Calculated properties

HSE06 predicts that the (O_N + Zr_Al) complex in wurtzite aluminium nitride [P6_3mc, hexagonal] (charge +1, spin 1/2, about Cs symmetry, nucleus: Al with 4 N at 1.86 to 1.93 Å, 2.95 Å from the atom with the most spin, mean of 2 alike) (remark: the isotropic part lacks core polarization) has an isotropic ²⁷Al hyperfine coupling a of 6.12 MHz and an axial ²⁷Al hyperfine coupling b (A∥ = a + 2b) of -0.45 MHz.

HSE06 predicts that a P-site vacancy close to the HfO2/InP(001) interface (In-terminated substrate) (at 8.0 Å into InP off interface 1, the cation-terminated InP (001) upper face bordering HfO2, with bonds to 4 In) (remark: one site in one model) has a net spin moment (charge state +3) of 0.00 μB and a shortest distance across the vacancy, In-In (charge state +3) of 5.01 Å.

harmonic transition-state theory on r2SCAN+rVV10//rev-vdW-DF2 predicts that the surface step WO2Cl2* + H* → WO2Cl* + HCl* on the Si-terminated (112) surface of tetragonal WSi2 with 7.2 pre-adsorbed H per nm² (slab area 1.24 × 10⁻¹⁴ cm² per cell) (remark: the same calculation in rev-vdW-DF2 missed its lab check on clean surfaces' barriers; the layer rearranges into a higher form than its reference, and a lower one may exist; may be too fast, as any rise to the separated fragments isn't counted) has a log10 of the forward rate constant in s⁻¹ (200 °C, per site at unit coverages) of -4.9, a log10 of the forward rate constant in s⁻¹ (300 °C, per site at unit coverages) of -1.7 and a log10 of the forward rate constant in s⁻¹ (400 °C, per site at unit coverages) of 0.6.

LC-ωPBE-D3(BJ)/SMD//B3LYP-D4 predicts that the cleavage of the Si–O bond of Si(OH)3-OH by F⁻ in water (4 additional explicit water molecules, 1 M etchant, associative mechanism) (remark: this method missed its lab check) has a Gibbs energy of the reactant complex relative to the separated reactants (25 °C) of 8.3 kJ/mol, a Gibbs energy of the first transition state relative to the separated reactants (Si-F forms, 25 °C) of 40.9 kJ/mol, a Gibbs energy of the intermediate relative to the separated reactants (adduct, 25 °C) of 31.1 kJ/mol, a Gibbs energy of the second transition state relative to the separated reactants (Si-O breaks and H transfer, 25 °C) of 80.4 kJ/mol and a Gibbs energy of the product complex relative to the separated reactants (25 °C) of 29.7 kJ/mol.

r2SCAN predicts that an ordered alloy with S substituting for 1 of 16 W atoms in wolfram [Im-3m, cubic] (neutral W15S supercell, space group P4mm, uniaxial tension along [100], all other stress components relaxed) (remark: the cell distorts with no load, and only one orientation of that was followed) has a transverse strain (perpendicular to the load and to [010], at 1% tensile strain) of -0.3 %, a transverse strain (perpendicular to the load and to [010], at 2.5% tensile strain) of -0.7 %, a transverse strain (perpendicular to the load and to [010], at 5% tensile strain) of -1.3 %, a transverse strain (perpendicular to the load and to [010], at 7.5% tensile strain) of -1.9 %, a transverse strain (perpendicular to the load and to [010], at 8.8% tensile strain) of -2.3 % and a transverse strain (perpendicular to the load and to [010], at 10% tensile strain) of -2.6 %.

optB88-vdW on rev-vdW-DF2 geometries predicts that an ordered monolayer of the phosphonic acid C8H19O3P (R-PO(OH)2 → RPO3H* + ½ H2, R = octyl) on bare β-Mo2N(001) (3.69 molecules per nm², 2 per cell) (remark: this kind of calculation missed its lab check; r2SCAN+rVV10's magnetism here may be an artefact; such changes were mostly too negative; noisy by about 0.05 eV; protons moved, so the layer isn't quite the equation's product) has a change in work function on coating of -1.14 eV.

ωB97X-D3(BJ) predicts that gaseous GeCl2(CH3)2 has a dipole moment of 3.23 D.

rev-vdW-DF2 predicts that cyclo[C(CH2)CHCHCHCH] on O-covered Ir(211), θ(O) = 3.7 nm⁻² (slab area 1.09 × 10⁻¹⁴ cm² per cell) has a net Bader charge on the adsorbate of -0.02 e, a work function change on adsorption of -1.01 eV and a highest harmonic wavenumber of the adsorbate of 3129 cm-1.

r2SCAN+rVV10 predicts that the reaction Zn-O + CH3OH → Zn-OCH3 + H-O of one molecule with one Zn-O bond in amorphous InGaZnO4 (at one 1.97 Å bond picked for a low transition state, with the attacked Zn bonded to 4 O, and the leaving O to 2 Zn and 2 In at angles of 84°, 113° and 166° to the bond) (remark: barely checked against measurements; a learned potential made the glass; other bonds change too; probably about 0.2 eV too low, to judge by coupled cluster on molecules; the search is unsure in glasses with a metal; the highest of 2 saddles; a higher saddle may lie on the way) has a transition-state energy (relative to the free gas and the empty glass) of 0.76 eV.

HSE06 predicts that interstitial O near the interface of SiO2 on the polar faces of GaN (GaN side of interface 1 ((0001) Ga face, adjoining SiO2), distance 0.1 Å, bonded neighbors 2 Si for charge 0 and 2 Ga for charge -2) (remark: one site in one model; the defect moves or rebonds away from this site; this method missed its lab check; includes rebonding) has a mass-weighted displacement ΔQ between the charge states (0/-1) of 7.8 amu^½ Å.

ωB97X-D3(BJ) gives the transition state of the gas-phase oxidative addition Rh(EtCp) + CH4 → RhH(EtCp)(CH3) (elementary reaction 2 of 2 in the spin-singlet route) a magnitude of the imaginary frequency of 673 cm-1 and a total Hirshfeld charge on the first reactant's atoms of 0.08 e.

RPBE on rescaled r2SCAN geometries predicts that a freestanding 2.95-nm-thick (10-11)-oriented thin film of rhenium [P6_3/mmc, hexagonal] (28-atomic-layer slab, Re termination on both sides, each cut 0.35 Å above the adjacent layer, 300 K, current ∥ [1-210]) (remark: not checked against measurements) has a ballistic conductance per width of 35.3 G₀/nm, a ballistic conductance per cross-sectional area of 0.918 ×10¹⁵ S/m², a ratio to the bulk's ballistic conductance per area of 0.834 and a ratio to the bulk's conductivity (at the same constant relaxation time) of 0.610.

HSE06 predicts that the (C_O + Mg_Zr) complex in monoclinic zirconium(IV) oxide [P2_1/c, monoclinic] (charge +1, spin 1/2, on the O site with 3 Zr at a mean 2.09 Å, about C1 symmetry, nucleus: Zr with 7 O at 2.10 to 2.20 Å, 3.36 Å from the atom with the most spin) (remark: this charge is never the stable one; the isotropic part is numerically unsure by about 3 MHz; the isotropic part lacks core polarization) has a principal ⁹¹Zr hyperfine value (smallest in size) of -7.59 MHz, a principal ⁹¹Zr hyperfine value (middle in size) of -8.21 MHz and a principal ⁹¹Zr hyperfine value (largest in size) of -11.9 MHz.

PBEsol on rescaled r2SCAN geometries predicts that a freestanding 3.1-nm-thick (110)-oriented thin film of Al1 Pt1 [P2_13, cubic] (atomic layers: 54, termination: Al on Al/Pt (both surfaces), as-cut outer layer spacing: 0.65 Å, temperature: 300 K, current direction: [001]) (remark: not checked against measurements) has a ballistic conductance per width of 9.85 G₀/nm, a ballistic conductance per cross-sectional area of 0.246 ×10¹⁵ S/m², a ratio to the bulk's ballistic conductance per area of 1.18 and a ratio to the bulk's conductivity (at the same constant relaxation time) of 0.883.

r2SCAN+rVV10//rev-vdW-DF2 gives the conversion of Ta(CH3O)(NH2)* + H* to Ta(NH2)* + CH3OH* on the N termination of ε-TaN(10-11) (remark: this method puts whole depositions too far uphill) a reaction energy (each species adsorbed separately) of 2.05 eV.

r2SCAN gives beryllium selenide [F-43m, cubic] ((111)[1-10] shear loading, all other σij = 0) a strain normal to the plane (at 1.4% shear strain) of 0.0 %, a strain normal to the plane (at 3.5% shear strain) of 0.0 %, a strain normal to the plane (at 7% shear strain) of 0.1 %, a strain normal to the plane (at 10.5% shear strain) of 0.3 %, a strain normal to the plane (at 14% shear strain) of 0.5 % and a strain normal to the plane (at 17.5% shear strain) of 0.6 %.